Simulation summary

At the ωB97M-V/SMD//B3LYP-D4 level, the third transition state in the aqueous cleavage of the Si-Si bond of SiHF-Si on an edge of a ten-atom cage cut from silicon and capped with H, as on a (100) face (a cluster model of silicon) by water (helped by H3PO4) (3 further explicit waters, etchant at 1 mol/L, associative path; at this point: 3 H transfers) shows an IAO charge on the central Si atom of 1.29 e and an IAO atomic charge on the departing Si atom of -0.25 e.
At the ωB97M-V/SMD//B3LYP-D4 level, the third saddle point in the aqueous-phase reaction of OH⁻ with the Si-Si bond of Si(SiH3)(OH)2-SiH3 (Si cluster model) (4 further explicit waters, etchant at 1 mol/L, associative path; at this point: H transfer) shows an IAO charge on the central Si atom of 1.49 e and an IAO atomic charge on the departing Si atom of -0.01 e.
According to ωB97M-V/SMD//B3LYP-D4, the fourth transition state in the aqueous cleavage of the Si-Si bond of SiF2-Si on an edge of a ten-atom cage cut from silicon and capped with H, as on a (100) face (a cluster model of silicon) by water (helped by NH3) (3 further explicit waters, etchant at 1 mol/L, associative path; at this point: H transfer) has an IAO charge on the central Si atom of 1.65 e and an IAO atomic charge on the departing Si atom of -0.25 e.
According to ωB97M-V/SMD//B3LYP-D4, the second intermediate in the aqueous cleavage of the Si-Ge bond of Si(OH)2F-GeH3 (a cluster model of SiGe) by F⁻ (3 further explicit waters, etchant at 1 mol/L, associative path; at this point: with the bond broken and a new group on the center) has an IAO charge on the central Si atom of 2.05 e and an IAO atomic charge on the departing Ge atom of -0.34 e.
According to ωB97M-V/SMD//B3LYP-D4, the fourth transition state in the aqueous cleavage of the Si-Si bond of SiF3-Si(SiH3)2GeH3 (a cluster model of SiGe) by HF2⁻ (3 further explicit waters, etchant at 1 mol/L, associative path; at this point: H transfer) has an IAO charge on the central Si atom of 2.10 e and an IAO atomic charge on the departing Si atom of -0.36 e.
At the ωB97M-V/SMD//B3LYP-D4 level, the third transition state in the aqueous cleavage of the Si-Si bond of SiH2(SiH3)-SiH3 (a cluster model of silicon) by OH⁻ (6 further explicit waters, etchant at 1 mol/L, associative path; at this point: H transfer) shows an IAO charge on the central Si atom of 0.84 e and an IAO atomic charge on the departing Si atom of -0.03 e.
According to ωB97M-V/SMD//B3LYP-D4, the third transition state (TS3) on the pathway in which HF2⁻ attacks Si(GeH3)(OH)2-GeH3 (a cluster representing SiGe) in water and cleaves its Si–Ge bond (4 further explicit waters, etchant at 1 mol/L, associative path; at this point: 2 H transfers) has an IAO charge on the central Si atom of 1.58 e and an IAO atomic charge on the departing Ge atom of -0.10 e.
At the ωB97M-V/SMD//B3LYP-D4 level, the third transition state (TS3) on the pathway in which OH⁻ attacks SiF3-Ge(GeH3)3 (a cluster representing SiGe) in water and cleaves its Si–Ge bond (3 further explicit waters, etchant at 1 mol/L, associative path; at this point: Si-O forms) shows an IAO charge on the central Si atom of 2.09 e, an IAO atomic charge on the departing Ge atom of -0.42 e and a Si-O WBO (bond being formed) of 0.06.